First-principles data

## Au2ThRb2Te4 (space group No. 12)
DFT (PBEsol) results
remark: without LO-TO splitting
ω_max(Γ): 154 cm⁻¹

## CaNa2SbH (space group No. 123)
vdW-DF2 results
remark: without LO-TO splitting
ω_max(Γ): 737 cm⁻¹

## Al5MoTi2 (space group No. 25)
MACE-MPA-0 (machine-learned potential) results
remark: without LO-TO splitting
ω_max(Γ): 361 cm⁻¹

## AuPdSrSi2 (space group No. 119)
MACE-MPA-0 (machine-learned potential) results
remark: without LO-TO splitting
ω_max(Γ): 314 cm⁻¹

## AlIrFeTa (space group No. 216)
PET-OMat-S (machine-learned potential) results
remark: without LO-TO splitting
ω_max(Γ): 294 cm⁻¹

## Ge3Te (space group No. 123)
MACE-MPA-0 (machine-learned potential) results
remark: without LO-TO splitting
ω_max(Γ): 120 cm⁻¹

## CaZrP (space group P4/nmm)
DFT (PBEsol) results
remark: without LO-TO splitting
ω_max(Γ): 283 cm⁻¹

## cubic perovskite BaNbO3 (space group Pm-3m), at 10 GPa
r2SCAN meta-GGA results
remark: without LO-TO splitting
ω_max(Γ): 594 cm⁻¹

## Ba6ZrSe5S3 (space group Fmm2)
DFT (PBEsol) results
remark: without LO-TO splitting
ω_max(Γ): 257 cm⁻¹

## BiLiCa (space group No. 139)
HSE06 hybrid DFT results
remark: without LO-TO splitting
ω_max(Γ): 288 cm⁻¹

## TaMo2TiSi4 (space group No. 25), -1.5% uniaxial strain along [010]
r2SCAN meta-GGA results
remark: without LO-TO splitting
ω_max(Γ): 431 cm⁻¹

## GaAlIn4P4Sb2 (space group No. 1), on the lattice of In4AlGaAs4Sb2
r2SCAN meta-GGA results
remark: without LO-TO splitting
ω_max(Γ): 372 cm⁻¹